Calculated properties

## Ga3AlP3As in Cm
HSE06@PBE results
calculated VBM–CBM gap: 2.10 eV

## Cs2GaBSe6 in P2_1
HSE06@PBE results
calculated VBM–CBM gap: 2.62 eV

## zirconium tin sulfide (ZrSnS4) in Imma
HSE results
calculated VBM–CBM gap: 1.18 eV

## MgZnSi2O6 in R3
GGA-PBEsol results
calculated VBM–CBM gap: 3.89 eV

## indium aluminum antimonide (In2AlSb3) in P3m1
HSE06@PBE results
calculated VBM–CBM gap: 0.79 eV

## Mg3SSe2 in P-3m1
HSE06@PBE results
calculated VBM–CBM gap: 2.83 eV

## ilmenite TiFeO3 in R-3, (0001) surface, 9.2 Å film
HSEsol results
calculated VBM–CBM gap: 1.70 eV

## yttrium iron boride (YFe2B2) in I4/mmm, (100) face, 3.6-Å-thick slab
vdW-DF-cx results
calculated VBM–CBM gap: 0.00 eV

## face-centered cubic Pb, (001) face, 12.3-Å-thick slab
WC results
calculated VBM–CBM gap: 0.00 eV
lab value: bulk Pb (Fm-3m): band gap = 0 eV (a metal, no gap)

## barium silver arsenide (BaAgAs) in P6_3/mmc, (11-20) face, 11.4-Å-thick slab
HSE06+D3(BJ) results
calculated VBM–CBM gap: 0.62 eV

## Ca2AsP5 in Cm
r²SCAN results
calculated VBM–CBM gap: 0.00 eV

## SnGeO4 in Pnc2
GGA-PBEsol results
calculated VBM–CBM gap: 1.32 eV